| Formula | Symmetry | System | Method | Remark | Surface energy σ [J m⁻²] | measured |
|---|---|---|---|---|---|---|
| Zn2CdPbSe4 (100) | I-4, tetragonal | slab thickness = 15.3 Å | r2SCAN+SOC | doubtful: it includes the strain energy of another functional's geometry | 0.31 | - |
| SnFeMnTa (110) | F-43m, cubic | slab thickness = 6.4 Å | PBEsol+SOC | doubtful: it includes the strain energy of another functional's geometry | 2.31 | - |
| NiCoZrHf (110) | Amm2, orthorhombic | slab thickness = 6.3 Å | vdW-DF2 | doubtful: it includes the strain energy of another functional's geometry | 1.62 | - |
| HfY2MgO6 (010) | P2_1/c, monoclinic | slab thickness = 11.3 Å | HISS | doubtful: it includes the strain energy of another functional's geometry | 1.53 | - |
| Ba2Zn2SiSn (11-20) | P-6m2, hexagonal | slab thickness = 6.7 Å | LDA | doubtful: it includes the strain energy of another functional's geometry | 1.00 | - |
| Ni3Rh (111) | Pm-3m, cubic | slab thickness = 8.2 Å | PBEsol | - | 2.20 | - |
| Ni2AgCu5 | Pmm2 | (110) surface, 8.3 Å film | GAM | doubtful: it includes the strain energy of another functional's geometry | 1.20 | - |
| LiBC | P63/mmc | (11-20) surface, 8.2 Å film | MACE-MPA-0 (machine-learned potential) | - | 2.73 | - |
| NiPtCoFe3 (110) | P4mm, tetragonal | slab thickness = 3.7 Å | PBEsol | - | 2.49 | - |
| RaFAt | P4/nmm | (100) surface, 9.6 Å film | PET-MAD-S 1.6 (machine-learned potential) | - | 0.38 | - |
| HfTeH2 (11-20) | R3m, rhombohedral | slab thickness = 5.3 Å | PBEsol | - | 0.83 | - |
| SnHf2 (001) | I4/mmm, tetragonal | slab thickness = 14.4 Å | rev-vdW-DF2 | doubtful: it includes the strain energy of another functional's geometry | 2.75 | - |
| Zn3PtSc3Si2 (10-10) | P-62m, hexagonal | slab thickness = 11.3 Å | HSE12s | doubtful: it includes the strain energy of another functional's geometry | 1.64 | - |
| In5Sr (11-20) | P6/mmm, hexagonal | slab thickness = 10.3 Å | PET-MAD-S 1.6 (machine-learned potential) | - | 0.53 | - |
| CoMgK2H6 (11-20) | P-3m1, trigonal | slab thickness = 5.7 Å | r2SCAN+rVV10 | - | 0.36 | - |
| CuAu4 (101) | I4/mmm, tetragonal | slab thickness = 5.7 Å | MACE-MPA-0 (machine-learned potential) | - | 0.71 | Cu0.2Au0.8 (alloy): mean surface energy 1.14 J/m² (1123 K) |